Eu3Al2As4 [C2/c]; r2SCAN+rVV10; PDOS(E_F) of europium 5d orbitals per eV per atom of Eu: 0.038; PDOS(E_F) of europium 4f orbitals per eV per atom of Eu: 0.083; PDOS(E_F) of aluminum 3p orbitals per eV per atom of Al: 0.007; PDOS(E_F) of arsenic 4s orbitals per eV per atom of As: 0.001; PDOS(E_F) of arsenic 4p orbitals per eV per atom of As: 0.010
potassium lead cerium selenide K3Pb2CeSe6 [C2/m]; r2SCAN+rVV10; V/N: 30.4 A^3/atom
NaCuP2O7 [Cc]; r2SCAN; d_NN(P–O): 1.47 angstrom; d_NN(Cu–O): 1.81 angstrom; d_NN(Na–O): 2.28 angstrom
CsPaH2Br8 [P-1]; r2SCAN+rVV10; ΔH_f: -1.27 eV/atom